Computed values

Within PBEsol, rhombohedral Cr2Se3 (remark: doubtful: it includes the strain energy of another functional's geometry) is found to have a formation enthalpy of -0.46 eV atom⁻¹. When Cr2Se3 (γ) is measured, the formation enthalpy is -246.7 kJ/mol (298.15 K, from Gibbs energy at 453 K and calorimetric entropies, electrochemical cell). Within PBE, CaAl2Ge2 (P-3m1) (on the lattice of CaAl2Si2) is found to have a computed band gap of 0.00 eV. Li2TaNbS6 (R3, #146) (-1% biaxial strain in the (0001) plane) was studied in HSE06@PBE, where its computed band gap equals 1.72 eV. Within LDA, BaSrZrTiO6 (Pmm2, #25) is found to have a static εr of 67.3. Within r2SCAN+rVV10, TiMoS3Se (P3m1, #156) (-1.5% uniaxial strain along [11-20]) (remark: doubtful: the average over energy may be far from the value at the Fermi level itself, and can even change the other way) is found to have an electronic DOS in a window of about ±0.2 eV centered on the Fermi energy of 0.121 states/eV per atom. Ni6InBi (Pmm2, #25) was studied in PET-OMat-S (machine-learned potential), where its formation enthalpy equals 0.05 eV atom⁻¹. Within vdW-DF-cx, AgGaO2 (Cmmm, #65) is found to have a formation enthalpy of -1.14 eV atom⁻¹. Within AM05, Ta3NbWMo3 (Cmm2, #35) is found to have a computed band gap of 0.00 eV. TiS2 (P-3m1) was studied in r²SCAN, where its electronic DOS in a window of about ±0.2 eV centered on the Fermi energy equals 0.100 states/eV per atom. spinel CdIn2Se4 (Fd-3m, #227) was studied in PBE, where its calculated density equals 5.631 g/cm3, its mean nearest-neighbour (NN) spacing equals 2.724 angstrom, its unit-cell edge length a equals 11.58 angstrom and its ⟨dNN⟩ (In site, 6-fold coordination) equals 2.789 angstrom. When CdIn2Se4 (P-42m) is measured, the density is 5.54 g/cm³ (direct experimental density, not x-ray). Al3NPSb (P3m1, #156) was studied in PBEsol, where its calculated density equals 3.626 g/cm3, its mean nearest-neighbour (NN) spacing equals 2.178 angstrom, its unit-cell edge length a equals 3.675 angstrom, its lattice parameter c equals 9.699 angstrom and its average distance from the Al site to its first coordination shell equals 2.201 angstrom. VSi (Fm-3m) was studied in PBEsol (remark: without LO-TO splitting), where its highest optical phonon frequency at Γ equals 414 cm⁻¹.